NaAuTe (P4/nmm) by PBE+SOC -> E_f -0.41 eV/atom
HfSiC2 (P6_3mc) by DFT-PBE -> E_f -0.06 eV/atom
Cd7Pd3 (Im-3m) by DFT-PBEsol -> E_f -0.16 eV/atom
Pb2CGe (P3m1) by DFT-PBE -> E_f 1.00 eV/atom
NbTaN2 (P-6m2), P-6m2 order with 62% unlike pairs by DFT-r2SCAN -> E_f -1.37 eV/atom
Ni6Mn11Pr5 (Cmmm) by DFT-PBE -> E_f 0.10 eV/atom
Zr2GeO6 (I4/mmm) by DFT-r2SCAN -> E_f -2.79 eV/atom
GaAuRe2 (P4/mmm) by DFT-PBEsol -> E_f 0.49 eV/atom